We ran mBEEF on ordered Zr0.5Ti1.5N [#38] and found that its density of states within about 0.2 eV of the Fermi energy is 0.474 states/eV per atom.

We ran LDA+SOC on RuSrP [#129] (-2.4% biaxial strain in (001), no Poisson relaxation) and found that its density of states within about 0.2 eV of the Fermi energy is 0.538 states/eV per atom.